DFT results

BaCdS2 in Pnma, neutral Cd vacancy, 32-atom cell | BLYP (remark: doubtful: the moment doesn't fit the electron count, so bands are partly filled on this k-mesh) | net spin moment of the cell 0.949 μB | largest spin moment on one atom 0.102 μB
Cs2NaVF6 in R-3m, Cr substitutional on vanadium (Cr_V) (site 1 of 2), 1/4 substitution | r2SCAN+rVV10 | net spin moment of the cell 9 μB | largest spin moment on one atom 2.553 μB
ordered SnGe1.5Si0.5N4 in Imm2, Bi substitutional on Ge (BiGe) (4-fold site), 1/6 substitution | DFT (LDA) (remark: doubtful) | net spin moment of the cell 0.169 μB | largest spin moment on one atom 0.021 μB
wolframite-type gallium tantalate, H substitutional on O (HO) (next to 2 Ga and 1 Ta), 1/16 substitution | r2SCAN+D3(BJ)-ATM | net spin moment of the cell 1 μB
calcium stannate in Pnma, Fe substitutional on Sn (FeSn), 1/8 substitution | DFT (r2SCAN) | net spin moment of the cell 4 μB | largest spin moment on one atom 3.316 μB
Ba4PBiO in I4mm, neutral P vacancy, 35-atom cell | DD-RSH-CAM | net spin moment of the cell 1 μB | largest spin moment on one atom 0.014 μB
strontium tungstate in C2/c, Lu substitutional on Sr (LuSr), 1/4 substitution | DFT (LDA) (remark: doubtful: the moment doesn't fit the electron count, so bands are partly filled on this k-mesh) | net spin moment of the cell 0.694 μB | largest spin moment on one atom 0.412 μB
Mg2Cd4Se3Te3 in Cm, Sb substitutional on Mg (SbMg) (next to 3 Se and 1 Te), 1/6 substitution | DFT (LDA) (remark: doubtful: the moment doesn't fit the electron count, so bands are partly filled on this k-mesh) | net spin moment of the cell 0.749 μB | largest spin moment on one atom 0.194 μB